Computed values

When substitutional Be on the Al site adjacent to substitutional Ti on the Al site (BeAl–TiAl) in wurtzite AlN (space group P6_3mc, hexagonal) (charge +1, spin 1/2, about Cs symmetry, nucleus: Al with 4 N at 1.87 to 1.89 Å, 1.89 Å from the atom with the most spin) is calculated with HSE06 hybrid DFT (remark: the isotropic part lacks core polarization), the smallest-magnitude principal value of the ²⁷Al hyperfine tensor is -25.4 MHz, the aluminum-27 A-tensor principal value ranked second by magnitude is -28.4 MHz and the principal ²⁷Al hyperfine coupling of largest magnitude is -29.2 MHz.